Simulation summary

r2SCAN gives CoPt6Sn [P4/mmm] (+2% biaxial strain in the (001) plane, other dimensions held) a density of electronic states g(E) within roughly 0.2 eV on either side of the Fermi level of 0.717 states/eV per atom, a spin polarisation in the vicinity of the Fermi level of -10.57 %, a largest atomic spin magnetic moment of 2.456 Bohr magnetons, an energy difference ΔE with respect to the unstrained lattice of 18.19 meV atom⁻¹ and an avg. in-plane stress (+ = tension) of 8.878 GPa.
r2SCAN predicts that the Cu-In-Ag compound Cu3In2Ag [#38] has a density of electronic states g(E) within roughly 0.2 eV on either side of the Fermi level of 0.233 states/eV per atom.
HSE06 predicts that HfZr3Mo2Si4 [Amm2] (+2% biaxial strain in the (001) plane) has a density of electronic states g(E) within roughly 0.2 eV on either side of the Fermi level of 0.279 states/eV per atom, an energy difference ΔE with respect to the unstrained lattice of 14.27 meV atom⁻¹ and an avg. in-plane stress (+ = tension) of 6.502 GPa.
PBEsol+SOC gives the Fe-Pd compound FePd7 [#139] a density of electronic states g(E) within roughly 0.2 eV on either side of the Fermi level of 1.094 states/eV per atom, a largest atomic spin magnetic moment of 3.260 Bohr magnetons and a max. abs. orbital moment on a single atom of 0.060 Bohr magnetons.
r2SCAN predicts that the Co-Cu compound Co5Cu3 [#166] (+0.75% biaxial strain in the (0001) plane) has a density of electronic states g(E) within roughly 0.2 eV on either side of the Fermi level of 0.704 states/eV per atom, a spin polarisation in the vicinity of the Fermi level of -59.30 % and a largest atomic spin magnetic moment of 1.912 Bohr magnetons.
PBEsol predicts that the Ta-W-Mo compound TaWMo3 [#8] (-3.6% biaxial strain in the (001) plane) has a density of electronic states g(E) within roughly 0.2 eV on either side of the Fermi level of 0.474 states/eV per atom, an energy difference ΔE with respect to the unstrained lattice of 55.17 meV atom⁻¹ and an avg. in-plane stress (+ = tension) of -15.59 GPa.
HSE06 gives sodium sulfide (NaS8) [#8] (at 1.5 GPa) a density of electronic states g(E) within roughly 0.2 eV on either side of the Fermi level of 0.155 states/eV per atom.
revTPSS predicts that RbGeO [#139] has a density of electronic states g(E) within roughly 0.2 eV on either side of the Fermi level of 0.179 states/eV per atom.
BEEF-vdW predicts that lead chromium fluoride (PbCrF6) [#166] (on the lattice of PbRhF6) has a density of electronic states g(E) within roughly 0.2 eV on either side of the Fermi level of 0.816 states/eV per atom, a spin polarisation in the vicinity of the Fermi level of 100 % and a largest atomic spin magnetic moment of 1.968 Bohr magnetons.
vdW-DF2 predicts that the Hf-Sn compound HfSn2 [#181] has a density of electronic states g(E) within roughly 0.2 eV on either side of the Fermi level of 0.404 states/eV per atom.
r2SCAN gives rock-salt YAs (on the lattice of NpAs) a density of electronic states g(E) within roughly 0.2 eV on either side of the Fermi level of 0.072 states/eV per atom.
rMS-RPBEl predicts that Hf2Mn [I4/mmm] has a density of electronic states g(E) within roughly 0.2 eV on either side of the Fermi level of 1.147 states/eV per atom and a Fermi velocity averaged over the Fermi surface of 2.886 10⁵ m/s.
r2SCAN-L gives lutetium nickel aluminum germanide (Lu3NiAl3Ge2) [#189] (on the lattice of Y3NiAl3Ge2) a density of electronic states g(E) within roughly 0.2 eV on either side of the Fermi level of 0.466 states/eV per atom.
optPBE-vdW gives 1T-ZrTe2 (+3.6% shear strain between [11-20] and [1-100]) a density of electronic states g(E) within roughly 0.2 eV on either side of the Fermi level of 0.303 states/eV per atom, a Fermi velocity averaged over the Fermi surface of 4.082 10⁵ m/s, an energy difference ΔE with respect to the unstrained lattice of 3.649 meV atom⁻¹ and a tangential stress of 0.982 GPa.
TPSS gives MgZr3Ir2NiGa2 [#38] a density of electronic states g(E) within roughly 0.2 eV on either side of the Fermi level of 0.591 states/eV per atom.
r2SCAN gives the Hf-Cu-In compound HfCuIn [#189] (+1.5% biaxial strain in the (0001) plane, other dimensions held) a density of electronic states g(E) within roughly 0.2 eV on either side of the Fermi level of 0.344 states/eV per atom, an energy difference ΔE with respect to the unstrained lattice of 7.057 meV atom⁻¹ and an avg. in-plane stress (+ = tension) of 4.071 GPa.
r2SCAN gives tungsten tantalum carbide (W2Ta2C3) [#12] a density of electronic states g(E) within roughly 0.2 eV on either side of the Fermi level of 0.303 states/eV per atom, a Voigt–Reuss–Hill shear modulus of 173.4 GPa, a Young's modulus (Voigt–Reuss–Hill average) of 440.9 GPa, a Poisson's ratio (Voigt–Reuss–Hill average) of 0.271, a longitudinal wave velocity of the polycrystalline aggregate of 5.971 km/s and a polycrystalline shear wave velocity of 3.348 km/s.
OFR2 predicts that Sr2Zn4GeSi3 [#115] (+1% biaxial strain in the (001) plane) has a density of electronic states g(E) within roughly 0.2 eV on either side of the Fermi level of 0.210 states/eV per atom, an energy difference ΔE with respect to the unstrained lattice of 1.684 meV atom⁻¹ and an avg. in-plane stress (+ = tension) of 1.387 GPa.
PBEsol predicts that the Fe-Ni compound FeNi5 [#47] (+2.25% shear strain between [001] and [010]) has a density of electronic states g(E) within roughly 0.2 eV on either side of the Fermi level of 1.150 states/eV per atom, a spin polarisation in the vicinity of the Fermi level of -70.44 %, a largest atomic spin magnetic moment of 2.639 Bohr magnetons, an energy difference ΔE with respect to the unstrained lattice of 2.520 meV atom⁻¹ and a tangential stress of 3.433 GPa.
r2SCAN gives Rh4NiCu5 [P3m1] (+0.5% biaxial strain in the (0001) plane) a density of electronic states g(E) within roughly 0.2 eV on either side of the Fermi level of 0.843 states/eV per atom, a spin polarisation in the vicinity of the Fermi level of -17.12 %, a largest atomic spin magnetic moment of 0.830 Bohr magnetons, an energy difference ΔE with respect to the unstrained lattice of 0.849 meV atom⁻¹ and an avg. in-plane stress (+ = tension) of 1.992 GPa.
BEEF-vdW gives the Co-Ir compound Co5Ir2 [#12] a density of electronic states g(E) within roughly 0.2 eV on either side of the Fermi level of 1.569 states/eV per atom, a spin polarisation in the vicinity of the Fermi level of -7.23 % and a largest atomic spin magnetic moment of 1.301 Bohr magnetons.
PBEsol predicts that calcium palladium copper phosphide (Ca2PdCuP2) [#187] (+1% biaxial strain in the (0001) plane) has a density of electronic states g(E) within roughly 0.2 eV on either side of the Fermi level of 0.273 states/eV per atom, an energy difference ΔE with respect to the unstrained lattice of 2.796 meV atom⁻¹ and an avg. in-plane stress (+ = tension) of 2.411 GPa.
HSE12 gives chromium carbide (Cr3C2) [#63] (+1.2% uniaxial strain along [010]) a density of electronic states g(E) within roughly 0.2 eV on either side of the Fermi level of 0.333 states/eV per atom, an energy difference ΔE with respect to the unstrained lattice of 1.839 meV atom⁻¹ and a uniaxial stress σ (positive in tension) of 5.731 GPa.
r2SCAN gives the Co-Pt-Ni compound CoPtNi [#156] a density of electronic states g(E) within roughly 0.2 eV on either side of the Fermi level of 0.978 states/eV per atom, a Fermi velocity averaged over the Fermi surface of 3.780 10⁵ m/s, a spin polarisation in the vicinity of the Fermi level of -69.03 % and a largest atomic spin magnetic moment of 2.010 Bohr magnetons.
r2SCAN gives lead iron tantalum oxide (Pb2FeTaO6) [#123] (remark: not the ground state) a density of electronic states g(E) within roughly 0.2 eV on either side of the Fermi level of 0.107 states/eV per atom and a spin polarisation in the vicinity of the Fermi level of -62.61 %.
PBEsol predicts that rock-salt CdTe (+1.5% biaxial strain in the (110) plane) has a density of electronic states g(E) within roughly 0.2 eV on either side of the Fermi level of 0.472 states/eV per atom, a Fermi velocity averaged over the Fermi surface of 5.760 10⁵ m/s, an energy difference ΔE with respect to the unstrained lattice of 2.626 meV atom⁻¹ and an avg. in-plane stress (+ = tension) of 1.143 GPa.
PBEsol predicts that the Ta-Co-Cu compound Ta3Co3Cu4 [#156] has a density of electronic states g(E) within roughly 0.2 eV on either side of the Fermi level of 0.950 states/eV per atom, a spin polarisation in the vicinity of the Fermi level of -39.80 % and a largest atomic spin magnetic moment of 1.687 Bohr magnetons.
HISS gives the Ta-Co compound TaCo [#71] a density of electronic states g(E) within roughly 0.2 eV on either side of the Fermi level of 0.472 states/eV per atom and a ΔE (vs. Pnma phase) of 83.65 meV atom⁻¹.
vdW-DF-cx predicts that MgNi2Al [P63/mmc] has a density of electronic states g(E) within roughly 0.2 eV on either side of the Fermi level of 0.572 states/eV per atom and a ΔE (vs. P4/mmm phase) of 102.1 meV atom⁻¹.
r2SCAN predicts that the Cu-Ag-Sn compound Cu4Ag3Sn3 [#156] (-4.5% biaxial strain in the (0001) plane, other dimensions held) has a density of electronic states g(E) within roughly 0.2 eV on either side of the Fermi level of 0.331 states/eV per atom, an energy difference ΔE with respect to the unstrained lattice of 52.03 meV atom⁻¹ and an avg. in-plane stress (+ = tension) of -10.82 GPa.
PBEsol gives the Pt-Ru compound Pt4Ru5 [#139] (on the lattice of Ag4Ru5) (remark: doubtful: the k-mesh, or the interpolation on it, may be too coarse) a density of electronic states g(E) within roughly 0.2 eV on either side of the Fermi level of 1.216 states/eV per atom.
PBEsol gives TaNb2CN2 [#156] (on the lattice of TaW2CN2) a density of electronic states g(E) within roughly 0.2 eV on either side of the Fermi level of 0.376 states/eV per atom.